Computed values

We ran r2SCAN-D4/SMD//B3LYP-D4 with no outer waters on the aqueous conversion of [Zr(H3SiO4)(OH)(H2O)6]²⁺ (dodecahedral, singlet, ligand bound by 1 O, protonated at O ×3) to [Zr(H3SiO4)(OH)(H2O)4]²⁺ (octahedral, singlet, ligand bound by 1 O, protonated at O ×3) (balanced by liquid water; ligand, in any protonation state: silicate) (remark: not checked against measurements) and found that its standard-state Gibbs free energy change (25 °C) is -4.0 kJ mol⁻¹. We ran ωB97M-V/SMD//B3LYP-D4 with no outer waters on the aqueous conversion of [YCl2(H2O)6]⁺ (dodecahedral, singlet) to [YCl2(H2O)5]⁺ (capped trigonal prismatic, singlet) (any H2O consumed or released counted as liquid water) (remark: not checked against measurements) and found that its standard-state Gibbs free energy change (25 °C) is 7.1 kJ mol⁻¹. We ran r2SCAN on a Ga atom (with a share of the trapped electrons; neighbours O at 1.84, 1.84, 1.86 and 1.89 Å; nearest metal Ga at 2.70 Å; 2.25 Å from the defect) at an O vacancy (charge 0; the missing O was bonded to 1 In, 1 Ga and 2 Zn; nearest metals In at 1.9 Å, Zn at 2.0 Å, Zn at 2.2 Å, Ga at 2.3 Å and Zn at 3.6 Å) in amorphous InGaZnO4 with a low mass density of 5.53 g cm⁻³ (remark: such values missed their lab check; a learned potential made the glass; the sign means little, as η is near 1) and found that its ⁷¹Ga quadrupolar coupling constant C_Q is 17.3 MHz and its quadrupole asymmetry parameter η is 0.87. We ran transition-state theory on optB88-vdW//r2SCAN+rVV10 on HfCl4 adsorbed on a full inhibitor layer of methanethiol (bound by MeSH → CH3S* + ½ H2; 8.1 per nm²), less one molecule per cell, on clean W(110) (1.48 nm² surface unit cell) (remark: not checked against measurements; the reference layer relaxed to a lower form; with estimated vibrations) and found that its lg(k_des/s⁻¹), molecular desorption, T = 150 °C is 11.5 and its lg(k_des/s⁻¹), molecular desorption, T = 250 °C is 12.5. When conversion of the ring species cyclo[C(CH)CCCCHCH]* to cyclo[C(C)CCCCHCH]* with release of H* onto Ru(10-15) is calculated with optB88-vdW//rev-vdW-DF2 (remark: the same calculation in rev-vdW-DF2 missed its lab check), the activation energy from the adsorbed reactant is 0.69 eV. We ran RPBE + defect scattering theory on Cl incorporated on the Al sublattice in scandium trialuminide (Pm-3m) (remark: not checked against measurements) and found that its Δρ0/c in the dilute limit is 24.1 μΩ cm per at.%. When the mean line of the regular Mo atoms inside the monolayer MoS2 in a stack of h-BN on monolayer MoS2 is calculated with HSE06 ΔSCF on HSE06+D3(BJ) geometries (remark: one small model of the interface), the core-level Mo 3d5/2 binding energy (from the valence band maximum of monolayer MoS2, calibrated to one measured line) is 228.30 eV. We ran r2SCAN on an In atom (bonded to 6 O at 2.13 to 2.30 Å) in amorphous mixed oxide of indium, gallium and zinc in the atomic proportions 1:3:6 (melt-quench model no. 4, without defects) (remark: such values missed their lab check, which had only other elements; a learned potential made the glass) and found that its ¹¹⁵In nuclear quadrupole coupling constant (C_Q) is 182 MHz and its quadrupole asymmetry parameter η is 0.89. When Ga_Si-Fe_i in Si (charge +1, spin 2, about Cs symmetry, nucleus: Si with 4 Si at 2.35 to 2.36 Å, 4.8 Å from the atom with the most spin, mean of 2 alike) is calculated with PBEsol on HSE06 geometries, the N↑ − N↓ in the atom's Voronoi cell is 0.034 electrons. We ran r2SCAN+rVV10//rev-vdW-DF2 on cyclo[CH(SiCl3)CHCHCHCH]/tetragonal MoSi2(112) (Si-terminated) (remark: the same calculation in rev-vdW-DF2 missed its lab check on binding energies) and found that its adsorption Gibbs free energy ΔG_ads(T, p) at T = 200 °C and p = 10 Pa, harmonic approximation is -0.50 eV, its adsorption Gibbs free energy ΔG_ads(T, p) at T = 300 °C and p = 10 Pa, harmonic approximation is -0.19 eV and its adsorption Gibbs free energy ΔG_ads(T, p) at T = 400 °C and p = 10 Pa, harmonic approximation is 0.12 eV. We ran LDA on w-AlN:In with In at 16.7% of cation sites ((0001) film, in-plane biaxial strain +1%, a single quasi-random Al40In8N48 configuration) (remark: the same calculation in r2SCAN+rVV10 missed its lab check) and found that its kt² is 8.2 %. When the reaction O-SiMe2(NMe2)* + O → O-SiMe2(NMeCH2)* + OH (hydrogen abstraction by a radical; following O-H* + SiMe2(NMe2)2 → O-SiMe2(NMe2)* + HNMe2; the grafted Si is bonded to one O of the surface) on α-cristobalite SiO2(101) with single silanols (one OH per surface Si) at 4.9 per nm² (surface cell area 1.63 nm²) is calculated with rev-vdW-DF2//r2SCAN+rVV10 (remark: not checked against measurements), the reaction energy ΔE, separated reactants → separated products is -0.57 eV. We ran B3LYP-D4/C-PCM with no outer waters on [NbO(OH)(H2O)4]2+ in water (dist. oct., spin mult. 1) and found that its r(O–H) for the most positive H is 0.974 Å, its zero-point energy is 300.2 kJ mol⁻¹ and its coordination number of Nb is 6. When an H atom (neighbours Zn at 1.67 Å (which has 4 O), Zn at 1.74 Å (3 O); nearest O at 2.39 and 2.40 Å) with the most spin in its sphere at interstitial H (charge 0; as H on metal; nearest metals Zn at 1.7 Å, Zn at 1.7 Å, Zn at 2.4 Å, Zn at 2.5 Å and Zn at 2.9 Å) in amorphous In-Zn oxide (In:Zn = 1:5) is calculated with HSE06 on r2SCAN geometries (remark: a learned potential made the glass; the structure isn't a minimum in HSE06; this form is never the stable one in HSE06), the l = 0 component of the spin population in the atom's PAW augmentation sphere is 0.202 electrons. When CO(ads) on CoSi(100) with Co/Si termination is calculated with detailed balance with unit sticking on optB88-vdW//rev-vdW-DF2 (remark: the same calculation in rev-vdW-DF2 missed its lab check on binding energies), the log10 k_des (s⁻¹) at 200 °C is -5.2, the log10 k_des (s⁻¹) at 300 °C is -1.6 and the log10 k_des (s⁻¹) at 400 °C is 0.9. We ran RPBE//rev-vdW-DF2 on the reaction SiH3SiH2SiH2* → SiH3SiH2* + SiH2* on Si/Ti-terminated C54-TiSi2(131) (axes a < b < c) (remark: a bond is so stretched that an adsorbate may be little more than its pieces; the barrier may be too low, as DFT didn't follow the whole path) and found that its activation energy from the adsorbed reactant is 0.64 eV. When an O atom (bonded to S, and to Ir of the surface) of intact adsorbed SO2 on clean Ir(111) (θ = 0.98 nm⁻²) is calculated with PBEsol ΔSCF on r2SCAN+rVV10 geometries (remark: not checked against measurements), the O 1s binding energy plus the adsorbate-free surface's work function minus the 1s binding energy of O bonded to S in gaseous SO2 is -3.85 eV. We ran scalar-relativistic ωB97M-V on an isolated neutral Ti–Cd atom pair (lowest state found, referenced to the free atoms) (remark: not checked against measurements) and found that its E_int at R = 1.3 Å is 42.38 eV, its E_int at R = 1.4 Å is 29.25 eV, its E_int at R = 1.5 Å is 20.50 eV, its E_int at R = 1.6 Å is 14.30 eV, its E_int at R = 1.8 Å is 7.048 eV and its E_int at R = 2 Å is 3.480 eV. When the vapor-phase conversion of SnCl4 and AlH(CH3)2 into SnHCl3 and Al(CH3)2Cl by exchange of ligands is calculated with PBE0-D3(BJ)//ωB97X-D3(BJ) (remark: not checked against measurements), the enthalpy change from reactants to products at 298 K is -103.8 kJ mol⁻¹. We ran r2SCAN-D4//ωB97X-D3(BJ) on gaseous ZnCl2(py) (name: dichloro(pyridine)zinc) (remark: not checked against measurements) and found that its IE_ad is 9.29 eV, its vertical electron affinity EA_v is 0.68 eV, its electron affinity E(optimized neutral) − E(optimized anion) is 1.18 eV and its anion VDE is 1.45 eV. We ran r2SCAN+rVV10 on regular zinc-oxygen bond near the interface of amorphous HfO2 on amorphous InGaZn4O7 (0.2 Å into the amorphous HfO2 from interface 1, total charge 0, reaction: among the atoms of Zn-O + HF, a step that breaks Zn-O, Zn-O, Hf-O, Hf-F, Hf-O, Hf-O, Hf-F, Hf-O and O-H and forms Ga-O, Hf-O, Hf-O, Hf-O, Hf-F, Hf-F and O-H) (remark: one path at one site in one model; not checked against measurements) and found that its reaction energy, ΔE is 0.41 eV. We ran r2SCAN + spin-orbit coupling on monoclinic La3Ge3Cl2 (No. 12) (relaxed using the r2SCAN functional, b the shortest axis and a the longest) (remark: without dispersion, so weakly bound layers or chains may lie too far apart) and found that its resistivity-mean free path product ρλ in the constant-λ approximation (from the orientationally averaged conductivity) is 52.6 ×10⁻¹⁶ Ω m². When CH2C(O)CHC* + O* → CHC(O)CHC* + OH* on Mo(110) is calculated with rev-vdW-DF2, the TS C···H distance (bond cleavage) is 1.65 Å, the hydrogen-oxygen distance in the activated complex (bond being formed) is 1.12 Å, the magnitude of the imaginary frequency at the transition state in the rigid-slab approximation is 850 cm⁻¹, the net charge on the adsorbate at the saddle point (Bader partitioning) is -2.84 e and the ZPVE correction to the forward barrier height is -0.13 eV. We ran r2SCAN+rVV10//rev-vdW-DF2 on C2H4(ads) on CoAl(110) with Al/Co termination (remark: the same calculation in rev-vdW-DF2 missed its lab check; the slab's lower magnetic state isn't used) and found that its adsorption energy, with more negative values meaning stronger binding is -1.69 eV and its formation energy referenced to gas-phase CH4 and H2 is 0.93 eV. When gaseous FeBr (name: iron monobromide) is calculated with r2SCAN-D4//ωB97X-D3(BJ) (remark: not checked against measurements; a ground state's spin is unsure), the first vertical ionization energy is 7.98 eV, the IE_ad is 7.83 eV, the vertical electron affinity EA_v is 1.72 eV and the electron affinity E(optimized neutral) − E(optimized anion) is 1.73 eV. When an In atom (bonded to 5 O and 1 H; to 6 O without the defect; 2.32 Å from the defect) at an O vacancy holding two H (charge +2; as one H on metal and a hydroxyl; the missing O was bonded to 4 In; nearest metals In at 2.0 Å, In at 2.2 Å, In at 2.3 Å, In at 2.5 Å and Ga at 3.5 Å) in amorphous mixed oxide of indium, gallium and zinc in the atomic proportions 3:1:2 is calculated with r2SCAN (remark: such values missed their lab check, which had only other elements; a learned potential made the glass; includes a lasting rearrangement of the glass), the ¹¹⁵In nuclear quadrupole coupling constant (C_Q) is -124 MHz and the quadrupole asymmetry parameter η is 0.73. We ran transition-state theory on HSE06-D3(BJ)//r2SCAN+rVV10 on the reaction [C6H6N]* + MoO2Cl2 → Cl* + [C6H6N]MoO2Cl at a full inhibitor layer of aniline (bound by aniline + OH* → C6H6N* + H2O; 2.7 per nm²) on amorphous TiO2 surface bearing 4.1 OH groups per nm² (10 Pa gas pressure, 1.46 nm² cell) (remark: not checked against measurements; an unconfirmed saddle; one patch of a glass that a learned potential made; with estimated vibrations) and found that its log10 of the rate constant from the adsorbed state in s⁻¹ at 400 °C is 6.4. When the reaction La-O + H2O → La-OH + H-O of one molecule with one La-O bond in LaAlO3 (amorphous) (one typical reaction site, bond length 2.48 Å, first shell of the attacked La: 8 O, of the leaving O: 4 La at 94°, 98° and 147° to the bond) is calculated with r2SCAN+rVV10 (remark: barely checked against measurements; a learned potential made the glass; other bonds change too; probably about 0.2 eV too low, to judge by coupled cluster on molecules; the search is unsure in glasses with a metal; the attacked bond doesn't fully break), the barrier height ΔE‡ relative to the infinitely separated molecule and glass is -0.06 eV and the barrier height from the molecule's lowest-energy configuration adjacent to the bond is 0.20 eV. We ran r2SCAN+rVV10 on one Cr atom on free-standing monolayer h-BN with a 21.8° tilt boundary of pentagons and heptagons, with B-B bonds (where it lands from above) and found that its net Bader charge of Cr is 0.28 e, its Hirshfeld moment on Cr is 5.36 μB, its total magnetic moment is 6 μB and its shortest Cr-B distance is 2.48 Å. We ran r2SCAN on Sc_Hf-H_i in monoclinic HfZrO4 (hafnium zirconium oxide) (No. 7) (polar orthorhombic phase, Hf and Zr in alternate (001) planes, charge +1, C1 symmetry, atom: the defect's H, with 1 O, 1 Sc and 1 Zr as neighbours) and found that its on-site force constant along the stiffest axis (all other atoms fixed) is 43.0 eV/Å², its middle eigenvalue of the on-site force-constant matrix with all other atoms held fixed is 3.31 eV/Å², its minimum principal value of the onsite force-constant tensor Φii (all other atoms clamped) is 2.28 eV/Å² and its decrease in harmonic zero-point energy on replacing hydrogen with deuterium is 91 meV. We ran ωB97M-V//ωB97X-D3(BJ) on the vapor-phase conversion of IrCl3 and Si2H6 into IrHCl2 and SiH3SiH2Cl by exchange of ligands (remark: not checked against measurements; strong spin-orbit coupling is left out) and found that its ΔH‡ (298 K, triplet path, vs. separated reactants) is -88.0 kJ mol⁻¹. When an O vacancy holding one H in amorphous In-Ga oxide (In:Ga = 3:1) is calculated with HSE06 (relaxed in HSE06) (remark: a learned potential made the glass; not checked against measurements; the RPA puts such levels lower in energy; leaves out sites that trap nothing; some of its traps are shallow in r2SCAN, and may ionise in a larger cell), the site-to-site variation (standard deviation) of the +1/-1 defect level is 0.35 eV and the site-to-site variation (standard deviation) of the +1/-1 level, after any energetically favorable hop at each charge is 0.37 eV.